- CuAu-ordered Ga2PAs (space group P-4m2): PBE bulk modulus 69 GPa
- SnFeOs2 (space group Fm-3m): PET-OMat-S (machine-learned potential) bulk modulus 222 GPa